Q: What does DFT-r2SCAN give for Ag1 Au1 Sc1 Y1 (space group P4mm)?
A: The formation energy from the elements is -0.61 eV per atom.

Q: What does PET-OMat-S (machine-learned potential) give for Ge1 Re1 (space group P213)?
A: The formation energy from the elements is 0.12 eV per atom.

Q: What does DFT-HSE06 give for HgZn3S4 (space group Cm)?
A: The formation energy from the elements is -0.77 eV per atom.

Task: estimate the DFT-PBEsol result for Li1 Se8 (space group C2).
Answer: formation energy from the elements -0.08 eV per atom

Q: What does DFT-HSE06 give for Mg3 Pd6 Ti1 Zr2 (space group Immm)?
A: The formation energy from the elements is -0.77 eV per atom.

Q: What does DFT-PBEsol give for Ca2 S3 Sc1 (space group P-3m1)?
A: The formation energy from the elements is -2.13 eV per atom.

Q: What does DFT (LDA) give for Ge2 Hf1 O8 Si1 (space group Cmmm)?
A: The formation energy from the elements is -2.65 eV per atom.

Task: estimate the DFT-r2SCAN result for Na1 S1 Te1 Y1 (space group R3m).
Answer: formation energy from the elements -1.78 eV per atom

Task: estimate the MACE-MPA-0 (machine-learned potential) result for Be3 Se5 Te1 Zn3 (space group Cm).
Answer: formation energy from the elements -0.63 eV per atom

Task: estimate the LAK result for Al4 Ca1 Rh1 Si2 (space group P4/mmm) (remark: doubtful: it includes the strain energy of another functional's geometry).
Answer: formation energy from the elements -0.50 eV per atom

Q: What does r²SCAN+rVV10 give for S5 Se1 Ti2 Zr1 (space group Cm)?
A: The formation energy from the elements is -1.62 eV per atom.

Task: estimate the DFT-r2SCAN result for C2 In1 Si1 Ti4 (space group P-6m2).
Answer: formation energy from the elements -0.86 eV per atom

Q: What does DFT-r2SCAN give for Al3 Fe2 Mn1 (space group P4/mmm) (remark: doubtful: it relaxed to a cell whose proportions differ from the given one's by over 8%)?
A: The formation energy from the elements is -0.20 eV per atom.

Task: estimate the r²SCAN+D3(BJ) result for Al1 Ca2 O6 Ta1 (space group Fm-3m).
Answer: formation energy from the elements -3.36 eV per atom

Task: estimate the r²SCAN+rVV10 result for Al3 Pd1 Pt2 (space group P4/mmm).
Answer: formation energy from the elements -0.95 eV per atom

Q: What does SevenNet-l3i5 (machine-learned potential) give for Ag1 Br6 Ge1 Tl1 (space group P312)?
A: The formation energy from the elements is -0.63 eV per atom.

Task: estimate the DFT-HSE06 result for Hf1 Zn3 (space group Pm-3m) (remark: doubtful: it includes the strain energy of another functional's geometry).
Answer: formation energy from the elements -0.17 eV per atom

Q: What does DFT-r2SCAN give for Ga3BP4 (space group Cm)?
A: The formation energy from the elements is -0.33 eV per atom.

Task: estimate the DFT (LDA) result for Al4 Lu1 S8 Sc1 (space group C2/m) (remark: doubtful: it includes the strain energy of another functional's geometry).
Answer: formation energy from the elements -1.39 eV per atom

Q: What does DFT-PBEsol give for Al2 Ga2 N3 P1 (space group Cmm2)?
A: The formation energy from the elements is -0.69 eV per atom.

Task: estimate the optPBE-vdW result for Br6 Ti1 V1 (space group P-31m).
Answer: formation energy from the elements -1.40 eV per atom

Q: What does WC give for Ca2PN3 (space group Cmc21) (remark: doubtful: it includes the strain energy of another functional's geometry)?
A: The formation energy from the elements is -1.13 eV per atom.

Task: estimate the DFT-PBEsol result for Al2 In1 O6 Sc1 (space group P-3m1).
Answer: formation energy from the elements -2.84 eV per atom

Task: estimate the r²SCAN+D3(BJ) result for As2 Ga2 In1 N1 (space group Imm2) (remark: doubtful: it includes the strain energy of another functional's geometry).
Answer: formation energy from the elements -0.22 eV per atom

Task: estimate the rev-vdW-DF2 result for Hg3 Mg1 O4 (space group Cmcm) (remark: doubtful: it includes the strain energy of another functional's geometry).
Answer: formation energy from the elements -0.90 eV per atom

Task: estimate the DFT-HSE06 result for Al1 Pt1 Y2 (space group Amm2).
Answer: formation energy from the elements -0.94 eV per atom

Task: estimate the PET-MAD-S 1.6 (machine-learned potential) result for B1 Ca1 N2 Na1 (space group I-4m2).
Answer: formation energy from the elements -1.06 eV per atom

Task: estimate the PET-OMat-S (machine-learned potential) result for Hg5SeTe4 (space group I-4m2).
Answer: formation energy from the elements -0.16 eV per atom

Task: estimate the DFT-r2SCAN result for F6 Ga1 In2 Na1 (space group R-3m).
Answer: formation energy from the elements -2.50 eV per atom

Task: estimate the SG4 result for S3 Sb6 Se2 Te4 (space group Cm) (remark: doubtful: it includes the strain energy of another functional's geometry).
Answer: formation energy from the elements -0.13 eV per atom

Task: estimate the DFT-r2SCAN result for Cl2 F1 K1 (space group P4/mmm).
Answer: formation energy from the elements -1.53 eV per atom

Task: estimate the DFT-r2SCAN result for Co1 Ti2 (space group I4/mcm).
Answer: formation energy from the elements -0.20 eV per atom